When the (110) facet of H<sub>2</sub>S<sub>2</sub>Zn (Fdd2, no. 43) is calculated with r²SCAN, the surface formation energy is 0.32 J/m^2.
When the (11-22) facet of Hf<sub>3</sub>Mo<sub>2</sub>Si<sub>3</sub> (P6<sub>3</sub>/mcm, no. 193) is calculated with r²SCAN, the surface formation energy is 2.32 J/m^2.
When the (111) facet of AlPt<sub>2</sub>Zn (P4/mmm, no. 123) is calculated with r²SCAN+rVV10, the surface formation energy is 1.55 J/m^2.
We ran r²SCAN+rVV10 on the (118) facet of C<sub>3</sub>MgN<sub>2</sub>Si<sub>4</sub> (I-4m2, no. 119) and found that its surface formation energy is 3.05 J/m^2.